Simulation summary

We ran r2SCAN on B₂GdOs₃ in P6/mmm and found that its ΔEf is -0.34 eV per atom.

We ran r2SCAN on Si₂VW in Pmma and found that its ΔEf is -0.37 eV per atom.

When GaP₃Y₂ in Imm2 is calculated with r²SCAN+rVV10, the ΔEf is -1.37 eV per atom.

We ran r²SCAN+rVV10 on Bi2SiS5 in P-1 and found that its ΔEf is -0.56 eV per atom.

When Ga₂TiV₅ in R3m is calculated with r2SCAN, the ΔEf is -0.26 eV per atom.

We ran r2SCAN on Cu₂HfNb in R3m and found that its ΔEf is -0.06 eV per atom.

When In₂Mg₂S₅ in P-3m1 is calculated with r²SCAN+rVV10, the ΔEf is -1.16 eV per atom.

When Mg3InN3 in Ima2 is calculated with r2SCAN, the ΔEf is -0.66 eV per atom.